DFT results

- a-SiO₂ with 4.1 surface OH sites per nm², gain peak (mostly the antisymmetric Si-O stretch of O bonded to two Si) in the infrared difference spectrum (after less before, reacting groups only, field normal to the surface, 20 cm-1 line width) of the step O-H* + SiMe3(NMe2) → O-SiMe2(NMe2)* + CH4, cell covering 1.5 square nanometres: r2SCAN+rVV10 (remark: not checked against measurements; one small patch, and a learned potential made the glass; noisy force constants; the product may have lower forms) infrared intensity gained (per cell, as that of one line of the same height) 270 km/mol